O vacancy with 2 of its neighboring O swapped for 2 N, near the a-HfO2/a-In3GaZn2O8 interface, a-In3GaZn2O8 side of interface 1, d = 0.5 Å by HISS (remark: one site in one model; the glass itself may hold the carrier; the defect moves or rebonds away from this site; a nearby site is lower; a lower state of another sort isn't counted; the same calculation in HSE06 missed its lab check) -> transition level above valence band of amorphous In3GaZn2O8 (+4/0) 2.66 eV
O-vacancy defect near the interface of an amorphous Al2O3 film on amorphous In3GaZn2O8, 0.6 Å from interface 2 in a-In3GaZn2O8, coordinated by 1 Al, 1 Ga and 1 In by r2SCAN (remark: one site in one model; one charge is only metastable; the glass itself may hold the carrier; not converged with the cell's size; a lower structure may be missing; the same calculation in HSE06 missed its lab check) -> transition level above valence band of amorphous In3GaZn2O8 (+2/+1) 1.79 eV, transition level above valence band of amorphous In3GaZn2O8 (+2/0) 1.60 eV